DFT results

formula & case & theory & remark & potential energy change at 14.95 fs [eV] & potential energy change at 31.02 fs [eV] & potential energy change at 51.93 fs [eV] & potential energy change at 75.93 fs [eV] & potential energy change at 111.93 fs [eV] & potential energy change at 150.93 fs [eV] \\
\hline
fluorinated wurtzite ZnO(0001), with 5.6 bridging F per nm² & recoil ejection of ZnF from the surface, kick along the outward normal to the group ZnF as a whole with ligands that it shared with its neighbours, which has 3 Zn-O, 1 Zn-F and 2 F-Zn bonds to the surface and whose Zn lies 1.10 Å below the highest atom, 1.08 nm² cell at 0 K, one trajectory after a recoil of 6.233 eV & r²SCAN molecular dynamics & may be off, as the trajectory didn't conserve energy well & 1.00 & 2.28 & 3.62 & 4.31 & 4.06 & 5.07 \\